According to PBEsol on r²SCAN geometries, slip by [100] on (001) in CoSi2 in Fm-3m (between atomic planes 1.33 Å apart) (remark: not checked against measurements) has a γus (normal relaxation only) of 2000 mJ/m².

At the RPBE//r²SCAN+rVV10 level, the reaction H* + H* → H2(g) (recombinative desorption) at two neighbouring atoms of a step's edge (Ge-H and Ge-H) on H-covered Si(001)-2×1 with unrebonded SB steps (4.73 nm² slab cell) (remark: not checked against measurements; a state with two lone dangling bonds may have a lower, spin-polarized form; includes a rearrangement after desorption; its electronic state is in doubt) shows a ΔE_des of the gaseous product of -0.13 eV.

According to r²SCAN-D4//ωB97X-D3(BJ), the gas-phase insertion Si(CH3)3(N(CH3)2) + SiCl2 → CH3N(CH3)Si(CH3)2SiCl2CH3 (remark: the same calculation in ωB97M-V missed its lab check on activation energies) has an enthalpy of activation at 298 K (singlet pathway, from separated reactants) of 63.1 kJ/mol.

At the DFT-r2SCAN level, an O atom (bonded to 1 In, 1 Ga and 1 Zn; 3.57 Å from the defect) at interstitial H (charge -1; as H on metal; nearest metals In at 2.1 Å, In at 2.2 Å, In at 2.2 Å, In at 2.9 Å and Zn at 2.9 Å) in amorphous In-Ga-Zn oxide (In:Ga:Zn = 5:1:6) (remark: not checked against measurements; a learned potential made the glass; usually not the lowest form at this charge; without the cell's charged background, about 0.2 eV higher per unit of positive charge; with the core hole its sign may differ) shows an initial-state contribution to the O 1s binding energy shift from the average over O atoms in the defect-free film of 0.33 eV and an initial-state O 1s core-level binding energy shift relative to the same atom in the defect-free structure of -0.11 eV.

At the r²SCAN+rVV10 level, the reaction aniline → NHPh* + H* (by N-H scission, with the H going to the surface's O) on (0001) face of ruthenium with atomic oxygen adsorbed in one of every four hcp hollows (2×2 periodicity) (lateral cell area: 1.01 nm²) shows a product-state length of the newly formed H–O bond of 0.96 Å.

At the ωB97M-V//ωB97X-D3(BJ) level, the gas-phase dissociation P(iPr)Cl2⁻ → P(iPr)Cl + Cl⁻ (remark: not checked against measurements) shows a D(0 K) of 0.85 eV.

At the DFT-HSE06 level, CrP2 in C2/m (r2SCAN-relaxed structure, b < c < a) shows a constant-mean-free-path ρλ (harmonic mean over the three principal axes) of 55.2 ×10⁻¹⁶ Ω m².

According to binary-encounter-Bethe (BEB) theory on Hartree-Fock orbitals with an ωB97M-V threshold, gaseous V(NEtMe)3 (name: tris(ethylmethylamido)vanadium) (remark: not checked against measurements; its ionization threshold is unsure; Hartree-Fock's electronic state may differ from DFT's) has a total electron impact ionisation cross-section at 8 eV of 0.216 Å², a total electron impact ionisation cross-section at 10 eV of 0.844 Å², a total electron impact ionisation cross-section at 12 eV of 1.83 Å², a total electron impact ionisation cross-section at 15 eV of 4.53 Å², a total electron impact ionisation cross-section at 20 eV of 11.6 Å² and a total electron impact ionisation cross-section at 30 eV of 22.5 Å².

According to ωB97M-V/SMD//B3LYP-D4, aqueous SiH(OH)-Si on an edge of a ten-atom cage cut from silicon and capped with H, as on a (100) face (before any attack on the bond shown by the dash) has a Wiberg index of the scissile Si–Si bond to the leaving group of 0.94, an intrinsic atomic orbital (IAO) charge on the Si center of 0.74 e, an intrinsic atomic orbital (IAO) charge of the departing silicon of -0.02 e, an ε_HOMO of -9.195 eV and a LUMO energy level (E_LUMO, potentially a diffuse state) of 0.374 eV.

At the transition-state theory on optB88-vdW//r²SCAN+rVV10 (no better than guessing on published processes) level, the initial uptake of MoCl5 after the inhibitor methanesulfonic acid (100 Pa; a full layer wherever it stays) on bare Mo(110) versus amorphous SiO2 with 4.1 OH per nm² (precursor at 10 Pa) (remark: r2SCAN+rVV10 missed its lab check on sticking probabilities; first steps on ideal surfaces, not a film's selectivity; one patch of a glass that a learned potential made; the limits are for a further step that takes 1 s or no time; the slab has a lower form; this approach missed its lab check on selectivity; uptake on Mo(110) is rough) shows a lower limit of log_10[R_uptake(Mo(110))/R_uptake(SiO2)] at 250 °C of -9.9 and a log10(uptake rate on Mo(110) / uptake rate on SiO2) at 250 °C, upper limit of 15.7.

At the r²SCAN with HSE06 band edges level, a Mo_i center in ζ-Nb2O5 (dopant-favourable growth limit, μ_Mo − μ_Mo(elemental) = 0 eV) (remark: a lower state may be missing; an unsure finite-size correction; not checked against measurements) shows a formation energy E_f of the defect with charge +6 for a Fermi level at the top of the valence band of -16.32 eV, a formation energy E_f of the defect with charge +4 for a Fermi level at the top of the valence band of -11.24 eV and an energy of defect formation with the Fermi level at the gap centre of -4.14 eV.

According to DFT-r2SCAN, tetragonal P42/nmc Hf0.5Zr0.5O2 with Be substituting 9.38% of the cation sites and charge-compensating vacancies on 4.69% of the O sites (zero pressure, one Zr15Hf14Be3O61 SQS) (remark: the same calculation in r2SCAN+rVV10 missed its lab check) has a relative energy (polar Pca2_1 phase = 0) of -66.3 meV per formula unit.

At the HSE06 on r²SCAN geometries level, an O atom (bonded to 3 In at 2.04 to 2.09 Å) in amorphous oxide with a metal composition of In:Ga:Zn = 10:1:1 (pristine structure from quench run 4) (remark: such values missed their lab check; a learned potential made the glass; the sign means little, as η is near 1) shows an oxygen-17 quadrupolar coupling C_Q of 2.25 MHz.

According to LAK on r²SCAN geometries, a Zn atom (bonded to 4 O; to 5 O without the defect; 2.44 Å from the defect) at an O vacancy holding one H (charge +1; as H on metal; the missing O was bonded to 1 In, 1 Ga and 2 Zn; nearest metals Ga at 1.9 Å, Zn at 2.3 Å, Zn at 2.4 Å, In at 2.5 Å and Zn at 3.2 Å) in amorphous form of InGaZnO4 (remark: such values missed their lab check; a learned potential made the glass) has a QCC C_Q for Zn-67 of -31.4 MHz.

According to rev-vdW-DF2, H atom transfer from adsorbed SiHCl to the Si-terminated NiSi2(111) surface, leaving SiCl* (remark: not checked against measurements) has a reaction energy E_rxn, non-interacting separate adsorbates of 0.02 eV.

At the DFT-r2SCAN level, In at the Cu(111)/TaN(0001) coincidence interface with Ta-terminated WC-type TaN (substitution at the most open Cu site, coverage one solute per 0.66 nm², 4 and 3 surface cells matched, relative rotation 30°, TaN strained -0.6% and -0.6%) (remark: not checked against measurements; an idealized interface, with no sites tried inside the TaN) shows an E_seg vs. substitutional solute in bulk Cu (E_seg < 0: segregation favored) of 0.06 eV.

According to LC-ωPBE-D3(BJ)/SMD//B3LYP-D4, the aqueous cleavage of the Si-O bond of Si(OH)3-OCH3 (a cluster model of deposited SiO2) by HF2⁻ (extra explicit waters: 3, etchant: 1 M, mechanism: associative, path: alternative to the lowest found) (remark: this method missed its lab check) has an activation free energy at 25 °C (largest rise from the reactants or any earlier minimum) of 65.5 kJ/mol.

At the LAK on r²SCAN geometries level, 4H-SiC (P63mc) with Ge on 0.781% of the C sites (3.8×10²⁰ cm⁻³) (periodic array of neutral dopants, site beside 4 Si (quasi-cubic), at the undoped r2SCAN lattice, site symmetry 3m, no spin-orbit coupling) (remark: not checked against measurements) shows a calculated forbidden energy gap of the dopant-free host of 3.008 eV.

According to PBE0-D3(BJ)//ωB97X-D3(BJ), the gas-phase ion-pair formation e⁻ + Zr(OEt)2 → Zr(OEt)⁺ + OEt⁻ + e⁻ (remark: not checked against measurements; a ground state's spin is unsure) has a 0 K thermochemical limit for the reaction of 9.09 eV.

At the DFT-HSE06 level, an O_i center in rock-salt MgO (lowest formation energy configuration for each q) (remark: the supercell may bias an open shell's anisotropy; not checked against measurements) shows a minimum dE_f/dε over defect orientations for biaxial tensile strain in the (001) plane, q = +1, EF at the VBM of -220 meV/%, a largest (most positive) strain derivative of the formation energy among defect orientations, (001) biaxial tension, charge state +1, Fermi level at the valence band maximum of -177 meV/%, a dE_f/dε for uniaxial stress ∥ [110] (ε > 0 in tension, q = +1, EF = E_VBM, min. over orientations) of -117 meV/% and an upper limit over orientations of the formation energy vs. tensile strain slope, uniaxial stress along [110], charge +1, Fermi energy at the valence band edge of -63 meV/%.

According to ωB97M-V/SMD//B3LYP-D4 with no outer waters, the aqueous conversion of [In(HO2)(H2O)5]²⁺ (octahedral, singlet, ligand bound by 1 O, protonated at O) to [In(HO2)(H2O)6]²⁺ (capped octahedral, singlet, ligand bound by 1 O, protonated at O) (balanced by liquid water; ligand, in any protonation state: peroxide) (remark: not checked against measurements) has a standard Gibbs energy change (ΔG°, 25 °C) of 13.3 kJ/mol.

According to r²SCAN-D4/SMD//B3LYP-D4, the aqueous cleavage of the Si-Ge bond of Si(OSiH3)(GeH3)2-GeH3 (a cluster model of SiGe under its native oxide) by water (in neat water with 3 additional explicit waters, direct route without adduct formation) (remark: this method missed its lab check) has a ΔG of the reactant complex vs. separated reactants (25 °C) of 24.9 kJ/mol, a G_rel(TS1) for Si-O formation, Si-Ge scission and H transfer (T = 25 °C, separated reactants = 0) of 78.8 kJ/mol, a G(intermediate) − G(separated reactants) at 25 °C (bond broken, new group on the center) of 61.9 kJ/mol, a TS2 free energy vs. free reactants (2 H transfers, 25 °C) of 56.9 kJ/mol and a G(product complex) − G(separated reactants) at 25 °C of -56.4 kJ/mol.

At the r²SCAN+rVV10 level, one Cl2 molecule in amorphous SiCN:H dielectric whose H atomic fraction is 21% (represented by Si46N32C26H28) (lowest-energy interstitial site of one cell, centre 1.98 Å from the nearest pristine host atom, shortest contact with the host Cl···H 2.28 Å, static configuration) (remark: the glass is a bond-switching model; for the intact gas, which may also react with the glass) shows a QTAIM charge of the molecule of -0.28 e, a molecular bond length of 2.158 Å, a max. atomic displ. (host atoms) of 0.46 Å and a strain energy of the glass network of 0.26 eV.

At the CCSD(T)//ωB97X-D3(BJ) level, the gas-phase dissociative ionization e⁻ + GeH2Ph → GeH2 + Ph⁺ + 2 e⁻ (remark: not checked against measurements) shows a 0 K thermochemical limit for the reaction of 10.91 eV.